DFT results

Within TPSS, Pb2TiSnO6 (Pmm2) (+1.5% biaxial strain in the (010) plane) is found to have a hole mass (harmonic mean over directions) of 0.597 m_e. CaCdCo₄O₈ (F-43m) was studied in DFT (PBEsol) (remark: doubtful), where its hole mass (harmonic mean over directions) equals 5.100 m_e.